DFT results

When Ti substituting for Ni at the coincidence interface of NiAl(110) with N-terminated wurtzite AlN(000-1) (one solute atom per 0.93 nm², matched at 8:11 surface cells, rotated by 12.4°, AlN strained by 3.7% and -2.7%) is calculated with r2SCAN meta-GGA (remark: not checked against measurements; an idealized interface, with no sites tried inside the AlN; the conductor would break within itself first), the free-surface segregation energy from a substitutional site in bulk NiAl (negative if bound), solute on the NiAl fracture surface is -2.69 eV.